compound & case & theory & remark & intrinsic-atomic-orbital (IAO) charge of Si (ground state) [e] \\
\hline
SiO2-on-silicon system with (110) substrate orientation & Si atom (bonded to 1 H at 1.58 Å, 1 O at 1.64 Å and 2 Si at 2.32 to 2.37 Å; bonded to the added H; 0.7 Å into the Si from the interface) at interstitial H (charge +1; 1.2 Å into the Si from the interface) in a stack & HSE06 & one small model of the interface; includes a wider rearrangement of the stack & 0.77 \\